At the HSE06@PBE level, tetragonal lithium gold rhenium oxide LiAuRe2O8 (space group I-4) shows a theoretical Eg^dir of 2.459 eV.